Calculated properties

K<sub>2</sub>LiRhH<sub>6</sub> (Fm-3m) / PET-OMAD-S (machine-learned potential) / Hill-averaged Poisson ratio 0.172 / speed of sound (longitudinal, polycrystalline) 4.601 km s⁻¹ / shear sound speed (polycrystalline) 2.897 km s⁻¹ / Debye characteristic temperature from elastic data 416.5 K
Sr2CrNbO6 (Fm-3m) / PBEsol (remark: not the ground state) / Hill-averaged Poisson ratio 0.256 / speed of sound (longitudinal, polycrystalline) 7.506 km s⁻¹ / shear sound speed (polycrystalline) 4.299 km s⁻¹ / Debye characteristic temperature from elastic data 620.1 K
CsVCl<sub>6</sub> (F-43m) / PBEsol / Hill-averaged Poisson ratio 0.352 / speed of sound (longitudinal, polycrystalline) 1.804 km s⁻¹ / shear sound speed (polycrystalline) 0.862 km s⁻¹ / Debye characteristic temperature from elastic data 91.27 K
Li<sub>2</sub>Ga<sub>2</sub>Se<sub>3</sub>S (C2) / PBEsol / Hill-averaged Poisson ratio 0.315 / speed of sound (longitudinal, polycrystalline) 4.062 km s⁻¹ / shear sound speed (polycrystalline) 2.113 km s⁻¹ / Debye characteristic temperature from elastic data 249.5 K